Q: What does ωB97X-D3(BJ) give for the gas-phase addition RuOF4 + HBr → Ru(OH)BrF4?
A: The Hirshfeld charge on the Ru in the first reactant is 1.00 e, the H-Br distance (reacting bond in the second reactant) is 1.42 Å and the H-Br Mayer bond order (reacting bond in the second reactant) is 0.99.